the reaction Ru(acac)2(CO)2* → Ru(acac)(CO)2* + acac* on Ru(10-15) (acac: acetylacetonate) was studied in harmonic transition-state theory on RPBE//rev-vdW-DF2 (remark: DFT didn't follow the whole path), where its log10(k_rev/s⁻¹) at 300 °C, per site at unit coverages equals -16.4 and its log10 of the reactive sticking probability at 300 °C equals -10.5.

perovskite-phase BaTiO₃ ((111) film at +2% biaxial strain, space group Cm, pseudocubic axes a ≤ b ≤ c, single domain at 0 K and fixed strain) was studied in PBEsol (remark: the same calculation in r2SCAN+rVV10 missed its lab check; the cell is polar, so this may be a frozen ferroelectric's response; r2SCAN+rVV10 missed a lab check of how strain shifts anatase's soft mode), where its electric-field-induced polarisation at 1 MV/cm along the softer of the two film-normal directions equals 3.30 μC cm⁻² and its energy stored per unit volume at a through-thickness field of 1 MV/cm of the softer polarity equals 1.63 J/cm³.

An O atom (bonded to 3 Ga; 3.56 Å from the defect) at an O vacancy (charge 0; the missing O was bonded to 3 Ga; nearest metals Ga at 1.4 Å, Ga at 1.6 Å, Ga at 2.1 Å, Ga at 2.8 Å and Ga at 3.4 Å) in non-crystalline In–Ga–Zn oxide with [In]:[Ga]:[Zn] = 1:4:1 was studied in HSE06 on r2SCAN geometries (remark: such values missed their lab check; a learned potential made the glass), where its C_Q (e²qQ/h) of ¹⁷O equals 6.07 MHz.

Within DD-RSH-CAM, C on Zr's site in Pb2ZrTiO6 (space group R3m) (remark: this charge state isn't settled) is found to have a nearest-neighbour C–O distance, charge state +2 of 1.26 Å, a distance of the C atom from the lattice site, charge +2 of 1.01 Å, a nearest-neighbour C–O distance, charge state 0 of 1.27 Å, a distance of the C atom from the lattice site, charge 0 of 0.92 Å, a nearest-neighbour C–O distance, charge state -2 of 1.26 Å and a distance of the C atom from the lattice site, charge -2 of 0.53 Å.